Simulation summary

cubic SrVO3 in Pm-3m, (211) surface by r2SCAN => surface energy 1.02 J/m2